chalcopyrite copper gallium diselenide (I4̄2d, tetragonal), temperature: 300 | r²SCAN | largest eigenvalue of κ_lat (r2SCAN, phonon BTE, T = 300 K) 8.70 W m⁻¹ K⁻¹ | average lattice thermal conductivity κ_L at 300 K without isotope scattering (Boltzmann transport equation, r2SCAN) 8.37 W m⁻¹ K⁻¹ | fractional four-phonon contribution to the inverse lifetime of heat-carrying phonons at 300 K from Boltzmann transport theory at the r2SCAN level 15.3 % | phonon mean free path at 50% cumulative lattice thermal conductivity at 300 K (BTE, r2SCAN) 293.2 nm | κ_L along a at 300 K (BTE, r2SCAN) 8.09 W m⁻¹ K⁻¹ | b-axis κ_l at T = 300 K obtained by solving the BTE with the r²SCAN functional 8.09 W m⁻¹ K⁻¹
ordered Mg₀.₇₅Zn₀.₂₅Se (Pmn2₁, orthorhombic), temperature: 300 | r²SCAN | largest eigenvalue of κ_lat (r2SCAN, phonon BTE, T = 300 K) 12.61 W m⁻¹ K⁻¹ | average lattice thermal conductivity κ_L at 300 K without isotope scattering (Boltzmann transport equation, r2SCAN) 13.02 W m⁻¹ K⁻¹ | fractional four-phonon contribution to the inverse lifetime of heat-carrying phonons at 300 K from Boltzmann transport theory at the r2SCAN level 15.3 % | phonon mean free path at 50% cumulative lattice thermal conductivity at 300 K (BTE, r2SCAN) 127.0 nm | κ_L along a at 300 K (BTE, r2SCAN) 12.28 W m⁻¹ K⁻¹ | b-axis κ_l at T = 300 K obtained by solving the BTE with the r²SCAN functional 12.08 W m⁻¹ K⁻¹
LiNbO3-type zinc metatitanate (R3c, rhombohedral) | r²SCAN | largest eigenvalue of κ_lat (r2SCAN, phonon BTE, T = 300 K) 5.67 W m⁻¹ K⁻¹
TmScB₂O₆ (R3̄, rhombohedral) | r²SCAN | largest eigenvalue of κ_lat (r2SCAN, phonon BTE, T = 300 K) 9.25 W m⁻¹ K⁻¹
potassium aluminum telluride (KAlTe₂) (I4/mcm, tetragonal) | r²SCAN | largest eigenvalue of κ_lat (r2SCAN, phonon BTE, T = 300 K) 3.84 W m⁻¹ K⁻¹
MgCdZn2S4 (I-42m) | r2SCAN+rVV10 | largest eigenvalue of κ_lat (r2SCAN, phonon BTE, T = 300 K) 11.28 W m⁻¹ K⁻¹
calcium stannate (R3̄, rhombohedral) | r2SCAN+rVV10 | largest eigenvalue of κ_lat (r2SCAN, phonon BTE, T = 300 K) 14.61 W m⁻¹ K⁻¹
AlZnON (Pmc2₁, orthorhombic) | r²SCAN | largest eigenvalue of κ_lat (r2SCAN, phonon BTE, T = 300 K) 28.95 W m⁻¹ K⁻¹ | relative increase in r²SCAN κ_lat at T = 300 K on removing phonon-isotope scattering 3.8 %